hexagonal La2O3 [P-3m1], Y on La's site next to Y on La's site, charge -1, spin 1/2, about C1 symmetry, nucleus: La with 7 O at 2.31 to 2.74 Å, 3.97 Å from the atom with the most spin; r2SCAN on HSE06 geometries (remark: the defect's images may have set the spin's place; the isotropic part lacks core polarization); isotropic hyperfine constant a_iso of ¹³⁹La: 13.5 MHz; ¹³⁹La dipolar hyperfine term A_dip (A∥ = A_iso + 2A_dip): 0.26 MHz